Computed values

According to r2SCAN with HSE06 band edges, Hf on Al's site in Ca2Al2Hf2O9 [Pbcn] (in the growth that favours it most) has a formation energy with the Fermi level at midgap of 0.28 eV. According to r2SCAN with HSE06 band edges, Ca on Hf's site in Ca2HfO4 [Pbam] (in the growth that favours it most) (remark: further charges may be stable) has a formation energy with the Fermi level at midgap of -0.17 eV. At the r2SCAN with HSE06's shift level, amorphous Sb0.41Se0.32Ge0.27 (remark: a learned potential made the glass; this method failed a lab check: Tauc gap, between like materials) shows a calculated Tauc band gap of 0.407 eV. At the r2SCAN+rVV10 shifted to the HSE06 gap level, Cs3Ca2Cl6 [I4/mmm, No. 139] shows a refractive index n (λ → ∞) of 1.77, a high-frequency relative permittivity of 3.15, a n(589 nm) of 2.08, a long-wavelength Δn of 0.067, a birefringence Δn at 589 nm of 0.283 and an optical absorption edge at 1 μm⁻¹ (direct transitions only) of 1.61 eV. According to r2SCAN + spin-orbit coupling, Gd2CBr2 [P-3m1] has a magnetocrystalline anisotropy energy per unit volume of -0.58 MJ/m³ and an E_MCA of -0.22 meV per magnetic atom. According to DFT-r2SCAN, Mg3Au3Al2 [P63/mcm] has a magnitude of CQ(Au) of 34.9 MHz and a highest NQR transition frequency for Au of 18.3 MHz. According to DFT-r2SCAN, MgCN2 [P6_3/mmc, No. 194] (at 300 K) has a phononic part of the thermal conductivity for heat flow along the crystallographic a axis of 28 W/(m K), a lattice thermal conductivity along the b axis of 28 W/(m K) and a lattice part of the thermal conductivity along c of 25 W/(m K). At the DFT-r2SCAN level, recoil-free γ-ray resonance absorption by osmium-189 in Rb3OsH7 [Fmm2, No. 42] shows an eQV_zz(Os) of -9.98 mm/s, a Vzz(Os) of -14.0 ×10²¹ V/m² and an EFG asymmetry parameter η at the Os site of 0.10. At the DFT-r2SCAN level, CaRhTeO6 [P312, No. 149] shows a root-mean-square displacement of Ca along one axis at 298 K of 0.082 Å, a root-mean-square displacement of Rh along one axis at 298 K of 0.061 Å, a root-mean-square displacement of Te along one axis at 298 K of 0.061 Å and a root-mean-square displacement of O along one axis at 298 K of 0.083 Å. According to r2SCAN with HSE06 band edges, W on Nb's site in K4Nb8SiO18(PO4)4 [P-4m2] (site 4j at 0.31 0 0.3, in the growth that favours it most) (remark: further charges may be stable; By its imaginary polar vibration the perfect crystal would distort at 0 K, and these numbers are for the undistorted form) has a formation energy with the Fermi level at midgap of -1.10 eV. According to DFT-r2SCAN, Cu6GaAl [Pmm2, No. 25] has a ħω of the lowest plasmon of 13.84 eV. At the DFT-r2SCAN level, Sr2MnAlO6 [Fm-3m] shows a magnetic ordering (Curie) temperature of 83 K, a mean-field transition temperature TMF of 95 K, a Curie–Weiss temperature of 95 K and a bandwidth of spin-wave excitations of 16 meV.